DFT results

Calculations on heavily iodine-doped β-Ga2O3 (C2/m) with dopants occupying 5.56% of the oxygen sites (3.2×10²¹ atoms/cm³) (neutral dopant array, 3 Ga nearest neighbours (1 tetrahedral), unrelaxed cell (undoped r2SCAN lattice), SOC off) with HSE06 on r2SCAN geometries (remark: not checked against measurements) yield a Fermi-surface spectral weight of the unfolded band of 64 %, an I-projected weight of the band at E_F of 2.3 % and a projected weight of the undoped band on the atom to be replaced, at the Fermi surface of 3.2 %.